Simulation summary

Compound & System & Theory & Remark & Result \\
\hline
surface decomposition of Ta(C₂H₅)(CH₃)₃Cl* to Ta(C₂H₄)(CH₃)₃Cl* + H* on the Al termination of Al₃Ta(110) & - & rev-vdW-DF2 & the barrier may be far too high, as the path may not begin at the reactant's lowest pose; further bonds break past the saddle & C-H distance in the transition state (breaking bond) 1.58 Å; magnitude of the transition state's imaginary frequency (rigid slab) 636 cm-1; net Bader charge on the adsorbate in the transition state -1.71 e; zero-point correction to the forward barrier -0.12 eV \\
loss of one H atom from adsorbed CH₃N to the Ru(101̄1) surface, leaving CH₂N* and H* & - & rev-vdW-DF2 & - & C-H distance in the transition state (breaking bond) 1.53 Å; magnitude of the transition state's imaginary frequency (rigid slab) 814 cm-1; net Bader charge on the adsorbate in the transition state -0.59 e; zero-point correction to the forward barrier -0.15 eV \\
the reaction CH3CH2C* → CH3CHC* + H* on Al/Sc-terminated Al3Sc(111) & - & rev-vdW-DF2 & - & C-H distance in the transition state (breaking bond) 1.60 Å; magnitude of the transition state's imaginary frequency (rigid slab) 995 cm-1; net Bader charge on the adsorbate in the transition state -1.98 e; zero-point correction to the forward barrier -0.16 eV \\
reaction Rh(C2H4)2(Cp)* + O* → Rh(cyclo[CCHCHCHCH])(C2H4)2* + OH* on Rh(111) precovered with 5.1 O per nm² & surface cell area 1.57 nm² & rev-vdW-DF2 & - & C-H distance in the transition state (breaking bond) 1.35 Å; H-O distance in the transition state (forming bond) 1.35 Å; magnitude of the transition state's imaginary frequency (rigid slab) 1235 cm-1; net Bader charge on the adsorbate in the transition state -0.26 e; zero-point correction to the forward barrier -0.15 eV \\
reaction cyclo[CH2CH2CH2CHCHCH]* → chd* + H* on Ru/Si-terminated CsCl-type RuSi(110) & chd: 1,3-cyclohexadiene & rev-vdW-DF2 & - & C-H distance in the transition state (breaking bond) 1.66 Å; magnitude of the transition state's imaginary frequency (rigid slab) 609 cm-1; net Bader charge on the adsorbate in the transition state -0.28 e; zero-point correction to the forward barrier -0.14 eV \\
surface dissociation step CH₃CH₂CH₂C* + * → CH₃CH₂CHC* + H* on Al/Ni-terminated NiAl(110) & - & rev-vdW-DF2 & - & C-H distance in the transition state (breaking bond) 1.65 Å; magnitude of the transition state's imaginary frequency (rigid slab) 874 cm-1; net Bader charge on the adsorbate in the transition state -1.35 e; zero-point correction to the forward barrier -0.16 eV \\
reaction Ni(iPr-dad)2* → Ni(CH3CH(CH2)NCHCHNCH(CH3)CH3)(iPr-dad)* + H* on Ni-terminated δ-Ni2Si(100) (axes b < a < c) & iPr-dad: 1,4-diisopropyl-1,4-diazabutadiene & rev-vdW-DF2 & the barrier may be too low, as DFT didn't follow the whole path & C-H distance in the transition state (breaking bond) 1.73 Å; magnitude of the transition state's imaginary frequency (rigid slab) 715 cm-1; net Bader charge on the adsorbate in the transition state -0.17 e; zero-point correction to the forward barrier -0.09 eV \\
the reaction CH3C(CH2)OH* → CH3C(CH)OH* + H* on Al-terminated RuAl(100) & - & rev-vdW-DF2 & - & C-H distance in the transition state (breaking bond) 1.40 Å; magnitude of the transition state's imaginary frequency (rigid slab) 1043 cm-1; net Bader charge on the adsorbate in the transition state -1.23 e; zero-point correction to the forward barrier -0.17 eV \\
dissociation of adsorbed CH₂CHCH into CHCHCH* and H* on Si-terminated t-WSi₂(112) (tetragonal) & - & rev-vdW-DF2 & - & C-H distance in the transition state (breaking bond) 1.65 Å; magnitude of the transition state's imaginary frequency (rigid slab) 828 cm-1; net Bader charge on the adsorbate in the transition state -1.69 e; zero-point correction to the forward barrier -0.15 eV \\
reaction TiCp2* → Ti(cyclo[CCHCHCHCH])(Cp)* + H* on Al-terminated Al3Ti(110) & - & rev-vdW-DF2 & the barrier may be too low, as DFT didn't follow the whole path & C-H distance in the transition state (breaking bond) 1.36 Å; magnitude of the transition state's imaginary frequency (rigid slab) 465 cm-1; net Bader charge on the adsorbate in the transition state -0.86 e; zero-point correction to the forward barrier -0.16 eV \\
the reaction Ir(CH2CHCH2)* + O* → Ir(CH2CCH2)* + OH* on Ir(111) & - & rev-vdW-DF2 & - & C-H distance in the transition state (breaking bond) 1.33 Å; H-O distance in the transition state (forming bond) 1.33 Å; magnitude of the transition state's imaginary frequency (rigid slab) 1385 cm-1; net Bader charge on the adsorbate in the transition state -0.70 e; zero-point correction to the forward barrier -0.20 eV \\
surface decomposition of CH₃OH* to CH₂OH* + H* on the Si termination of NbSi₂(101̄2) & - & rev-vdW-DF2 & - & C-H distance in the transition state (breaking bond) 1.72 Å; magnitude of the transition state's imaginary frequency (rigid slab) 557 cm-1; net Bader charge on the adsorbate in the transition state -0.48 e; zero-point correction to the forward barrier -0.17 eV \\